Simulation summary

compound  case  theory  remark  result
polar orthorhombic (Pca21) HfO2 with Gd on 6.25% of the cation sites, Ti on 3.12% of the cation sites and compensating vacancies on 1.56% of the O sites  stress-free, one quasi-random Hf29Gd2TiO63 cell, uniform polarization reversal with the polar and spacer layers swapping roles  r²SCAN  not checked against measurements; another path to the same state is lower  energy barrier for polarization reversal 61.1 meV per formula unit
wurtzite AlN alloyed with Sc at 41.7% of the cation sites  0 GPa, one Al28Sc20N48 quasirandom supercell, lowest of the unconstrained ferroelectric switching paths found, 48 formula units  r2SCAN+rVV10  not checked against measurements; its saddle is one of uniform reversal  energy barrier for polarization reversal 37.7 meV per formula unit
wurtzite Zn0.67Mg0.33O with 4.17% Na on the cation sublattice compensated by V_O on 2.08% of O sites  no applied stress, one quasirandom Zn30Mg16Na2O47 supercell, single-domain homogeneous reversal by way of the h-BN-type structure  HSE06 on r2SCAN+rVV10 geometries  not checked against measurements  energy barrier for polarization reversal 57.3 meV per formula unit
charge-compensated wurtzite AlN with 2.08% of the cation sites and 2.08% of the N sites vacant  free of stress, Al47N47 per cell, coherent 180° polarization switching through the hexagonal layered form  r²SCAN  not checked against measurements  energy barrier for polarization reversal 181.5 meV per formula unit; end-point energy difference of the switching path (final minus initial) at fixed dopant arrangement -0.1 meV per formula unit